formula & space group & case & functional & remark & result \\
\hline
LaOS & Cmce & - & r²SCAN & - & crystallographic density Dx 5.29 g/cm³; E_compound − E_competing phases -2 meV atom⁻¹; crystal binding energy relative to isolated atoms 6.14 eV/atom \\
V2CH & R-3m & - & PBE & - & crystallographic density Dx 5.63 g/cm³; crystal binding energy relative to isolated atoms 5.69 eV/atom; electronic density of states at the Fermi level N(EF) 0.55 per eV per atom \\
Bi4Au4Gd3 & P-43m & - & r²SCAN & - & crystallographic density Dx 11.08 g/cm³; crystal binding energy relative to isolated atoms 3.79 eV/atom; electronic density of states at the Fermi level N(EF) 0.439 per eV per atom \\
12R-FeNaCs2F6 & - & - & PBE & - & formation energy -2.61 eV/atom \\
BiMn4O3(SeO3)3 & P1 & - & r²SCAN+U & the magnetic order is undecided & net magnetic moment μ 0.00 μB per atom \\
Ni9Fe3V2P7 & P-6 & - & r²SCAN & - & mean atomic volume 11.3 Å³ per atom \\
Ga2MnCaSi & P4/nmm & - & r²SCAN & - & net magnetic moment μ 0.00 μB per atom \\
Re2ThLi2O7 & I4/mmm & - & r²SCAN & - & crystallographic density Dx 8.53 g/cm³; E_compound − E_competing phases 259 meV atom⁻¹; crystal binding energy relative to isolated atoms 5.85 eV/atom \\
GdLi3Br6 & C2 & - & r²SCAN+rVV10 & - & crystallographic density Dx 4.22 g/cm³; E_compound − E_competing phases 16 meV atom⁻¹; crystal binding energy relative to isolated atoms 3.68 eV/atom \\
FeKOF2 & P4/mmm & - & PBE & - & net magnetic moment μ 0.00 μB per atom \\
Na5CuO5C & Pmm2 & - & HSE06 & - & calculated smallest direct gap 3.17 eV; crystallographic density Dx 2.49 g/cm³; E_compound − E_competing phases 20 meV atom⁻¹ \\
GaZn2CuS4 & I-42m & - & HSE06 & - & calculated VBM–CBM gap 2.63 eV \\
Eu2IrH6Cl & R-3m & - & PBE & - & formation energy -0.81 eV/atom \\
CoVGe & Pnma & - & r²SCAN & - & incompressibility 160 GPa \\
cubic perovskite NbNaO3 & - & compare: structure & RPBE against the same structure & - & ΔE (RPBE) relative to the lower-lying structure in the trial report 25 meV atom⁻¹ \\
Fe2BaO4 & Cmc2_1 & - & r²SCAN+U & - & calculated smallest direct gap 3.58 eV \\